Q: What does DFT (PBEsol) give for TiO₂ in the rutile structure ((110) film strained 50% of the way to the lattice of RuO2, space group Cmm2) (remark: not checked against measurements)?
A: The lowest Γ-point optical phonon frequency (24-atom cell, no LO-TO splitting) is 37 cm⁻¹ and the maximum optical phonon frequency at Γ (24-atom cell, LO–TO splitting neglected) is 808 cm⁻¹.

Task: estimate the DFT (PBEsol) result for perovskite KTaO3 ((001) film at -3% biaxial strain, space group P4mm) (remark: not checked against measurements; functionals give different space groups).
Answer: lowest Γ-point optical phonon frequency (20-atom cell, no LO-TO splitting) 43 cm⁻¹ and maximum optical phonon frequency at Γ (20-atom cell, LO–TO splitting neglected) 995 cm⁻¹

Q: What does DFT (PBEsol) give for rock-salt MgO with 1 Be for Mg in 16 formula units ((001) film at +2% biaxial strain, space group Cm) (remark: not checked against measurements)?
A: The lowest Γ-point optical phonon frequency (32-atom cell, no LO-TO splitting) is 177 cm⁻¹ and the maximum optical phonon frequency at Γ (32-atom cell, LO–TO splitting neglected) is 700 cm⁻¹.

Q: What does DFT (PBEsol) give for Ge-doped rutile TiO₂ (5 Ge replacing Ti in 8 formula units) (one quasi-random cell, stress-free, space group Immm) (remark: not checked against measurements)?
A: The lowest Γ-point optical phonon frequency (24-atom cell, no LO-TO splitting) is 61 cm⁻¹ and the maximum optical phonon frequency at Γ (24-atom cell, LO–TO splitting neglected) is 821 cm⁻¹.

Q: What does DFT (PBEsol) give for anatase TiO2 with 1 Mg for Ti and 2 interstitial H in 8 formula units (lowest arrangement found, stress-free, space group P1) (remark: not checked against measurements)?
A: The lowest Γ-point optical phonon frequency (26-atom cell, no LO-TO splitting) is 80 cm⁻¹ and the maximum optical phonon frequency at Γ (26-atom cell, LO–TO splitting neglected) is 2985 cm⁻¹.

Task: estimate the DFT (PBEsol) result for a (001) superlattice of anatase TiO2 and ZrO2 (2 and 2 cation planes in turn, stress-free, space group P21/m) (remark: not checked against measurements).
Answer: lowest Γ-point optical phonon frequency (24-atom cell, no LO-TO splitting) 50 cm⁻¹ and maximum optical phonon frequency at Γ (24-atom cell, LO–TO splitting neglected) 804 cm⁻¹

Task: estimate the DFT (PBEsol) result for perovskite SrTiO3 with 1 La for Sr and 1 Al for Ti in 4 formula units (lowest arrangement found, (111) film at -2% biaxial strain, space group P1) (remark: not checked against measurements; for one orientation of the dopants).
Answer: lowest Γ-point optical phonon frequency (20-atom cell, no LO-TO splitting) 58 cm⁻¹ and maximum optical phonon frequency at Γ (20-atom cell, LO–TO splitting neglected) 838 cm⁻¹

Q: What does DFT (PBEsol) give for (Y, V) co-doped rutile TiO₂ with 1 Y and 1 V on Ti sites in 8 formula units (most stable configuration found, cell and ions fully relaxed, Cm symmetry) (remark: not checked against measurements; functionals give different forms of the rutile cell)?
A: The lowest Γ-point optical phonon frequency (24-atom cell, no LO-TO splitting) is 52 cm⁻¹ and the maximum optical phonon frequency at Γ (24-atom cell, LO–TO splitting neglected) is 853 cm⁻¹.

Task: estimate the DFT (PBEsol) result for Pb/Ta co-substituted anatase TiO₂ with 1 Pb and 2 Ta on the Ti sublattice per 8 f.u. (relaxed to zero stress, lowest-energy configuration sampled, SG P2) (remark: not checked against measurements).
Answer: lowest Γ-point optical phonon frequency (24-atom cell, no LO-TO splitting) 47 cm⁻¹ and maximum optical phonon frequency at Γ (24-atom cell, LO–TO splitting neglected) 913 cm⁻¹

Task: estimate the DFT (PBEsol) result for anatase TiO₂:In,F (2 In replacing Ti, 2 F replacing O, 8-formula-unit cell) (lowest-energy arrangement identified, zero stress, space group P-421m) (remark: not checked against measurements).
Answer: lowest Γ-point optical phonon frequency (24-atom cell, no LO-TO splitting) 59 cm⁻¹ and maximum optical phonon frequency at Γ (24-atom cell, LO–TO splitting neglected) 820 cm⁻¹

Task: estimate the DFT (PBEsol) result for Sc-substituted rutile TiO₂ (8-f.u. supercell, 2 Sc_Ti, 1 oxygen vacancy) (lowest-energy configuration found, (101) film coherently strained to IrO₂, space group P1) (remark: not checked against measurements).
Answer: lowest Γ-point optical phonon frequency (23-atom cell, no LO-TO splitting) 89 cm⁻¹ and maximum optical phonon frequency at Γ (23-atom cell, LO–TO splitting neglected) 840 cm⁻¹

Task: estimate the DFT (PBEsol) result for an anatase cell of 16 TiO₂ units with gallium replacing 1 of the titanium atoms and 1 H in the interstices (relaxed to zero stress, lowest-energy configuration sampled, SG P1) (remark: not checked against measurements).
Answer: lowest Γ-point optical phonon frequency (49-atom cell, no LO-TO splitting) 70 cm⁻¹ and maximum optical phonon frequency at Γ (49-atom cell, LO–TO splitting neglected) 3382 cm⁻¹

Q: What does DFT (PBEsol) give for Bi-substituted rutile TiO₂ (12-f.u. supercell, 2 Bi_Ti, 1 oxygen vacancy) (lowest-energy configuration found, zero stress, space group Pm) (remark: not checked against measurements; the rutile cell is partly reconstructed; the rutile cell can't hold a distortion that may lower it)?
A: The lowest Γ-point optical phonon frequency (35-atom cell, no LO-TO splitting) is 17 cm⁻¹ and the maximum optical phonon frequency at Γ (35-atom cell, LO–TO splitting neglected) is 851 cm⁻¹.

Task: estimate the DFT (PBEsol) result for perovskite-type BaTiO₃ in which hafnium replaces 4 of the titanium atoms in 8 formula units (one quasi-random cell, stress-free, space group Cc) (remark: not checked against measurements).
Answer: lowest Γ-point optical phonon frequency (40-atom cell, no LO-TO splitting) 78 cm⁻¹ and maximum optical phonon frequency at Γ (40-atom cell, LO–TO splitting neglected) 854 cm⁻¹

Q: What does DFT (PBEsol) give for anatase TiO₂:Y,Cl (1 Y replacing Ti, 1 Cl replacing O, 16-formula-unit cell) (lowest-energy configuration found, zero stress, space group Pm) (remark: not checked against measurements)?
A: The lowest Γ-point optical phonon frequency (48-atom cell, no LO-TO splitting) is 51 cm⁻¹ and the maximum optical phonon frequency at Γ (48-atom cell, LO–TO splitting neglected) is 846 cm⁻¹.

Task: estimate the DFT (PBEsol) result for a rutile cell of 16 TiO₂ formula units with substitution of 1 Al for Ti and 1 Cl for O (most stable configuration found, cell and ions fully relaxed, Cm symmetry) (remark: not checked against measurements; the rutile cell can't hold a distortion that may lower it).
Answer: lowest Γ-point optical phonon frequency (48-atom cell, no LO-TO splitting) 44 cm⁻¹ and maximum optical phonon frequency at Γ (48-atom cell, LO–TO splitting neglected) 849 cm⁻¹